## Cs2Pd3ScF12 in R-3m
r2SCAN results
states at the Fermi level per eV per atom of its element (Pd 4d): 0.048
states at the Fermi level per eV per atom of its element (Sc 3d): 0.00
states at the Fermi level per eV per atom of its element (F 2p): 0.009

## HfCoPtZn in F-43m
r2SCAN results
elastic constant (C11): 223 GPa
elastic constant (C12): 151 GPa
elastic constant (C44): 90.9 GPa